First-principles data

N dangling bond (backed by two Ga and one Al) near the interface of Si3N4 on the polar faces of Al0.25Ga0.75N, in the Al0.25Ga0.75N, 1.0 Å away from interface 2 with Si3N4, nitrogen face (000-1) by HISS (remark: one site in one model; a metastable level in HSE06; the defect moves or rebonds away from this site; a nearby site is lower; a lower state of another sort isn't counted; the same calculation in HSE06 failed its lab check on Si and SiC) → transition level above valence band of Al0.25Ga0.75N (+1/0) 2.33 eV, transition level above valence band of Al0.25Ga0.75N (0/-1) 1.55 eV
nitrogen vacancy (V_N) in the vicinity of the Al2O3/Al0.25Ga0.75N(0001) interface, 6.1-Å depth in Al0.25Ga0.75N relative to interface 2, (000-1) (N-polar) Al0.25Ga0.75N face adjoining Al2O3, bonded to 1 Al plus 3 Ga atoms by HSE06 (remark: one site in one model; this method missed its lab check) → transition level above valence band of Al0.25Ga0.75N (+3/+1) 0.57 eV, transition level below conduction band of Al0.25Ga0.75N (+3/+1) 3.14 eV, transition level above valence band of amorphous Al2O3 (+3/+1) 1.62 eV, transition level below conduction band of amorphous Al2O3 (+3/+1) 3.82 eV, transition level above valence band of Al0.25Ga0.75N (+1/0) 3.33 eV, transition level below conduction band of Al0.25Ga0.75N (+1/0) 0.39 eV
an N vacancy near the interface of pseudomorphic Al0.25Ga0.75N on GaN(0001), 6.2 Å into the GaN from interface 2, the N face, (000-1), of GaN against Al0.25Ga0.75N, at a site bonded to 4 Ga by HSE06 (remark: one site in one model; a metastable level; this method missed its lab check) → transition level above valence band of Al0.25Ga0.75N (+2/+1) 0.56 eV, transition level below conduction band of Al0.25Ga0.75N (+2/+1) 3.15 eV
interstitial H near the SiO2/Al0.25Ga0.75N interfaces on both polar faces, 4.8 Å into the Al0.25Ga0.75N from interface 2, the N face, (000-1), of Al0.25Ga0.75N against SiO2, bonded to 1 N at charge +1, bonded to 2 Al + 1 Ga at charge -1 by HSE06 (remark: one site in one model; one charge is only metastable; this method missed its lab check) → transition level above valence band of Al0.25Ga0.75N (+1/0) 4.01 eV, transition level below conduction band of Al0.25Ga0.75N (+1/0) -0.29 eV, transition level above valence band of amorphous SiO2 (+1/0) 4.95 eV, transition level below conduction band of amorphous SiO2 (+1/0) 2.52 eV